DFT results

r2SCAN+rVV10 run on Be3CdS4 (I-42m) finished: calculated band gap = 3.5 eV
hybrid DFT (HSE06) run on AlInCdGeP4 (I-4) finished: calculated band gap = 1.8 eV
DFT (r2SCAN) run on PtThY2 (Pnma) finished: calculated band gap = 0.0 eV
r2SCAN+rVV10 run on ScTe (P-3m1) finished: calculated band gap = 0.0 eV
HSE06+D3 run on BaSrTeSe (R3m) finished: calculated band gap = 2.3 eV
hybrid DFT (HSE06) run on NaOH·H2O (P2_1/c) finished: calculated band gap = 6.2 eV
DFT (r2SCAN) run on Re2Nb3TiB4 (Amm2) finished: calculated band gap = 0.0 eV
GW (G₀W₀@r2SCAN) run on PmCd2F7 (P-1), start: r²SCAN (remark: 4f levels left out) finished: calculated band gap = 6.8 eV
DFT (r2SCAN) run on IrRuSiP (P2_1/c) finished: calculated band gap = 0.0 eV
hybrid DFT (HSE06) run on Cs2Ge2Si2O9 (P-3) finished: calculated band gap = 5.4 eV
hybrid DFT (HSE06) run on Sr2BN2Cl (Pnma) finished: calculated band gap = 3.9 eV
hybrid DFT (HSE06) run on Ga4ZnCo2Ge (P2) finished: calculated band gap = 0.0 eV
hybrid DFT (HSE06) run on NbBaF6 (R-3m) finished: calculated band gap = 2.3 eV
hybrid DFT (HSE06) run on Zn2Cs6O5 (Cm) finished: calculated band gap = 3.1 eV
DFT (r2SCAN) run on Ta2ReFeAl2 (Cmcm) finished: calculated band gap = 0.0 eV
DFT (r2SCAN) run on SnZn6O8 (Fm-3m) finished: calculated band gap = 1.7 eV